Formula & Space group & Case & Functional & Volume [Å³/atom] \\
\hline
ZrGeSi & P2 & at 8 GPa & DFT (r2SCAN) & 16.4 \\
Hf4TiCN4 & R3m & - & MACE-MPA-0 (machine-learned potential) & 11.4 \\